DFT results

trigonal Cu2FeIrO4 (P-3m1, no. 164); r2SCAN+U; average volume per atom: 11.9 Å³ per atom
monoclinic Ti4MoBi (C2/m, no. 12); DFT-r2SCAN; average volume per atom: 17.8 Å³ per atom
CaAg2InCl8 (P2/m); r2SCAN+rVV10; average volume per atom: 25.1 Å³ per atom
hexagonal Ca2LaCu6 (P6/mmm, no. 191); DFT-r2SCAN; average volume per atom: 19.9 Å³ per atom
Sc2RuAu (P4/mmm); DFT-r2SCAN; average volume per atom: 17.8 Å³ per atom
hexagonal Ta5Ga4 (P6_3/mcm, no. 193); DFT-r2SCAN; average volume per atom: 16.3 Å³ per atom
trigonal WMoTeSeS2 (P3m1, no. 156); r2SCAN+rVV10; average volume per atom: 20.4 Å³ per atom
monoclinic Y6Rh2O (P2_1/c, no. 14); DFT-r2SCAN; average volume per atom: 23.6 Å³ per atom
triclinic FeGeF6 (P-1, no. 2); r2SCAN+U; average volume per atom: 12.2 Å³ per atom
C12H8Br2MnN4 (Pnnm); r2SCAN+rVV10; average volume per atom: 13.2 Å³ per atom
monoclinic RbLaCdO3 (P2_1/m, no. 11); DFT-r2SCAN; average volume per atom: 19.9 Å³ per atom
Ni14GaP (P4/mmm); DFT-r2SCAN; average volume per atom: 10.6 Å³ per atom
tetragonal Cr2AgAu9 (P4/mmm, no. 123); DFT-r2SCAN; average volume per atom: 17.2 Å³ per atom
triclinic Sr5Np5O19 (P1, no. 1); r2SCAN+U; average volume per atom: 14.5 Å³ per atom
tetragonal Y5Co2Ag (I4/mcm, no. 140); DFT-r2SCAN; average volume per atom: 24.0 Å³ per atom
TaRhPt (Imm2); DFT-r2SCAN; average volume per atom: 15.4 Å³ per atom
triclinic Li2CdFeF6 (P1, no. 1); r2SCAN+U; average volume per atom: 11.3 Å³ per atom
orthorhombic TbRuB2 (Pnma, no. 62); DFT-r2SCAN; average volume per atom: 12.5 Å³ per atom
Mg8Ni2Pd (C2/m); DFT-r2SCAN; average volume per atom: 17.5 Å³ per atom
monoclinic C5H3NOS (P2_1/c, no. 14); r2SCAN+rVV10; average volume per atom: 12.1 Å³ per atom
Hf2Pd2In (P4/mbm); DFT-r2SCAN; average volume per atom: 18.9 Å³ per atom
orthorhombic Sc4GaSnO (Cmcm, no. 63); DFT-r2SCAN; average volume per atom: 19.4 Å³ per atom
monoclinic LaIn3Bi2 (C2/c, no. 15); r2SCAN+rVV10; average volume per atom: 29.0 Å³ per atom
Fe3Pd12Pt (P4/mmm); DFT-r2SCAN; average volume per atom: 14.5 Å³ per atom
monoclinic Ni2FeTe6 (C2/m, no. 12); r2SCAN+rVV10; average volume per atom: 23.0 Å³ per atom
orthorhombic YAgAu (Cmcm, no. 63); DFT-r2SCAN; average volume per atom: 21.0 Å³ per atom
trigonal NaLiPaCl6 (P-31c, no. 163); r2SCAN+rVV10; average volume per atom: 25.6 Å³ per atom
PdInSn (F-43m); DFT-r2SCAN; average volume per atom: 22.1 Å³ per atom
hexagonal Mg5AgAu3 (P6_3/mcm, no. 193); DFT-r2SCAN; average volume per atom: 18.2 Å³ per atom
Ta4AuC3 (P63/mmc); DFT-r2SCAN; average volume per atom: 12.9 Å³ per atom
monoclinic ordered CaTe0.25Se0.75 (P2/c, no. 13); r2SCAN+rVV10; average volume per atom: 27.3 Å³ per atom
orthorhombic Ca2NpO5 (Cmcm, no. 63); DFT-r2SCAN; average volume per atom: 16.5 Å³ per atom